Computed values

Crystal & Space group & System & Functional & Result \\
\hline
Li$_3$Tl intermetallic & No. 225 & -0.5% (111) biaxial strain & PET-OMAD-S (machine-learned potential) & energy relative to the unstrained cell 0.192 meV/atom; mean in-plane stress, positive in tension -0.334 GPa \\
rhombohedral perovskite potassium niobium oxide & - & uniaxial ε_[1$\bar{1}$00] = +1.5%, ε$_⊥$ = 0 & r2SCAN & energy relative to the unstrained cell 2.035 meV/atom; uniaxial stress, positive in tension 3.273 GPa \\
Pb$_3$S$_2$Se & No. 15 & -1.6% (001) biaxial strain & LDA & energy relative to the unstrained cell 2.781 meV/atom; mean in-plane stress, positive in tension -1.138 GPa \\
β-cristobalite silicon dioxide & No. 122 & +3% [110]/[001] shear strain & Tersoff (force field) & energy relative to the unstrained cell 1.680 meV/atom; shear stress 1.139 GPa \\
Cd$_2$SnSiP$_4$ & No. 82 & -2.4% (110) biaxial strain & PET-OMat-S (machine-learned potential) & energy relative to the unstrained cell 10.65 meV/atom; mean in-plane stress, positive in tension -3.036 GPa \\
ScInN2 & P3m1 & -1.5% uniaxial strain along [1-100] & LDA & energy relative to the unstrained cell 1.366 meV/atom; uniaxial stress, positive in tension -1.982 GPa \\
sodium silver lithium antimonide NaAgLiSb & No. 186 & -1% (0001) biaxial strain & PET-OMat-S (machine-learned potential) & energy relative to the unstrained cell 1.137 meV/atom; mean in-plane stress, positive in tension -0.823 GPa \\
lithium scandium carbide LiScC & No. 216 & -1% axial strain in the [111] direction & PET-OMat-S (machine-learned potential) & energy relative to the unstrained cell 0.494 meV/atom; uniaxial stress, positive in tension -1.203 GPa \\